Task: estimate the GGA-PBE result for β-molybdenum digermanide (I4/mmm, No. 139) (-0.5% biaxial strain in the (001) plane).
Answer: lattice constant a 3.317 Å, lattice constant c 8.305 Å, density 8.765 g/cm³, mean distance to the nearest neighbour 2.692 Å, shortest distance from Mo to its first shell of neighbours 2.703 Å and longest distance from Mo to its first shell of neighbours 2.809 Å
In the lab, unstrained MoGe2 (β, I4/mmm) shows a = 3.313, c = 8.195 Å (X-ray diffraction). In the lab, unstrained MoGe2 (β, MoSi2 type, I4/mmm) shows a density of 8.91 g/cm³ (X-ray).

Task: estimate the WC result for GeHfCSn (P3m1) (remark: doubtful: it includes the strain energy of another functional's geometry).
Answer: energy of formation 0.43 eV per atom